First-principles data

Formula  Space group  System  Theory  Density of states within about 0.2 eV of the Fermi level [states/eV per atom]  Mean Fermi velocity [10⁵ m/s]
BiCu₂Sb  P6̄m2, #187  -3% equibiaxial strain in (0001)  PBEsol+D3(BJ)  0.408  8.379